Calculated properties

crystal & space group & case & theory & result \\
\hline
rhombohedral Cs$_{3}$Ba$_{2}$SbBr$_{4}$ & No. 166 & temperature: 300 & Boltzmann equation in PET-MAD, on a structure that the potential relaxed and DFT didn't & relative coherence contribution to the lattice thermal conductivity at 300 K (BTE, machine-learned potential) 31 %; proportion of heat-carrying phonon scattering due to 4-phonon interactions at 300 K (Peierls-Boltzmann equation, machine-learning force field) 21 %; phonon mean free path at 50% cumulative lattice thermal conductivity at 300 K (BTE, machine-learning potential) 3.8 nm; a-axis lattice thermal conductivity at 300 K (BTE, machine-learned potential) 0.44 W m-1 K-1; bb component of the lattice thermal conductivity tensor at 300 K (BTE with MLIP force constants) 0.44 W m-1 K-1; lattice thermal conductivity κ$_{L}$ in the c direction at 300 K from the phonon BTE with a machine learning interatomic potential 0.35 W m-1 K-1 \\
rhombohedral SrGa$_{2}$P$_{2}$ & No. 166 & temperature: 300 & Boltzmann equation in PET-MAD, on a structure that the potential relaxed and DFT didn't & relative coherence contribution to the lattice thermal conductivity at 300 K (BTE, machine-learned potential) 1 %; proportion of heat-carrying phonon scattering due to 4-phonon interactions at 300 K (Peierls-Boltzmann equation, machine-learning force field) 8 %; phonon mean free path at 50% cumulative lattice thermal conductivity at 300 K (BTE, machine-learning potential) 48.5 nm \\
β-SeO$_{2}$ & No. 26 & temperature: 300 & Boltzmann equation in PET-MAD, on a structure that the potential relaxed and DFT didn't & relative coherence contribution to the lattice thermal conductivity at 300 K (BTE, machine-learned potential) 14 %; proportion of heat-carrying phonon scattering due to 4-phonon interactions at 300 K (Peierls-Boltzmann equation, machine-learning force field) 18 %; phonon mean free path at 50% cumulative lattice thermal conductivity at 300 K (BTE, machine-learning potential) 2.6 nm \\